{"formula": "AlO(OH)", "sg": "Pmn21", "xc": "PBE+D3", "enthalpy of formation [eV/atom]": -2.33, "experimental value": "AlO(OH) (boehmite, Cmcm): formation enthalpy = -1000 kJ/mol (298 K)"}
{"formula": "Co8Ni12Al3B6", "sg": "Fm-3m", "xc": "GGA-PBEsol", "enthalpy of formation [eV/atom]": -0.38}
{"formula": "Na3LuSb2", "sg": "P42/nmc", "xc": "r²SCAN", "enthalpy of formation [eV/atom]": -0.73}
{"formula": "NaGdS2", "sg": "R-3m", "xc": "r²SCAN+rVV10", "enthalpy of formation [eV/atom]": -2.11}
{"formula": "Zr6Rh2Ag", "sg": "I4/mcm", "xc": "r²SCAN", "enthalpy of formation [eV/atom]": -0.38}
{"formula": "Cs2TiF6", "sg": "Fm-3m", "xc": "PBE0", "enthalpy of formation [eV/atom]": -3.44}
{"formula": "LaMoO3", "sg": "Pnma", "xc": "r²SCAN+U+rVV10", "enthalpy of formation [eV/atom]": -2.98}
{"formula": "LiBa4Bi3O12", "sg": "Im-3m", "xc": "HSE", "enthalpy of formation [eV/atom]": -1.79}
{"formula": "SrRh2Sb2", "sg": "P4/nmm", "xc": "GGA-PBEsol", "enthalpy of formation [eV/atom]": -0.71}
{"formula": "Tl3ScCl6", "sg": "P21/c", "xc": "r²SCAN+rVV10", "enthalpy of formation [eV/atom]": -1.75}
{"formula": "zinc blende MgO", "xc": "r²SCAN", "enthalpy of formation [eV/atom]": -2.82, "experimental value": "MgO (Fm-3m): formation enthalpy = -601.7 kJ/mol (298.15 K, coarse-grained)"}
{"formula": "Ba3PbS", "sg": "Pnma", "xc": "GGA-PBE", "enthalpy of formation [eV/atom]": -1.17}
{"formula": "LaRh4Ge", "sg": "P-6m2", "xc": "r²SCAN", "enthalpy of formation [eV/atom]": -0.55}
{"formula": "Rb3AgO", "sg": "Pm-3m", "xc": "HSE", "enthalpy of formation [eV/atom]": -0.48}
{"formula": "K2NiVCl6", "sg": "I4/m", "xc": "r²SCAN+rVV10", "enthalpy of formation [eV/atom]": -1.77}
{"formula": "RbI", "sg": "I4/mcm", "xc": "rev-vdW-DF2", "enthalpy of formation [eV/atom]": -1.43, "experimental value": "RbI (cubic, Fm-3m): formation enthalpy = -334 kJ/mol (298 K)"}
{"formula": "Sr5CaAl2O8F2", "sg": "Fmm2", "xc": "r²SCAN", "enthalpy of formation [eV/atom]": -3.36}
{"formula": "Na2SbBr5", "sg": "C2", "xc": "r²SCAN+rVV10", "enthalpy of formation [eV/atom]": -1.18}
{"formula": "La8Fe2As9", "sg": "C2/m", "xc": "r²SCAN", "enthalpy of formation [eV/atom]": -1.52}
{"formula": "Mn2Fe2SiP", "sg": "P21/m", "xc": "r²SCAN", "enthalpy of formation [eV/atom]": -0.40}
{"formula": "WXeBr6", "sg": "C2/c", "case": "ISPIN = 1", "xc": "r²SCAN+rVV10", "enthalpy of formation [eV/atom]": -0.48}
{"formula": "Zr3O5Te", "sg": "Pmmn", "xc": "r²SCAN+rVV10", "enthalpy of formation [eV/atom]": -3.31}
{"formula": "Na3CaCoFe3O8", "sg": "P1", "xc": "r²SCAN", "enthalpy of formation [eV/atom]": -1.85}
{"formula": "ThMnFe", "sg": "Imma", "xc": "r²SCAN", "enthalpy of formation [eV/atom]": 0.06}
{"formula": "Li10Mn8Ni9Ge9", "sg": "I-4m2", "xc": "r²SCAN", "enthalpy of formation [eV/atom]": -0.28}
{"formula": "MgVGe", "sg": "I4/mmm", "xc": "r²SCAN", "enthalpy of formation [eV/atom]": -0.27}
{"formula": "CaLuPt2P2", "sg": "P63/mmc", "xc": "r²SCAN", "enthalpy of formation [eV/atom]": -1.35}
{"formula": "CaO", "sg": "P63/mmc", "xc": "r²SCAN", "enthalpy of formation [eV/atom]": -3.13, "experimental value": "CaO (Fm-3m): formation enthalpy = -145 kcal/mol"}
{"formula": "Cu2SnBr6", "sg": "C2", "xc": "r²SCAN+rVV10", "enthalpy of formation [eV/atom]": -0.57}
{"formula": "Au4InBi", "sg": "F-43m", "xc": "r²SCAN", "enthalpy of formation [eV/atom]": -0.01}
{"formula": "RhTeI", "sg": "P3m1", "xc": "rev-vdW-DF2", "enthalpy of formation [eV/atom]": -0.30}
{"formula": "Sc2Co3RuSi4", "sg": "P-4m2", "xc": "r²SCAN", "enthalpy of formation [eV/atom]": -0.73}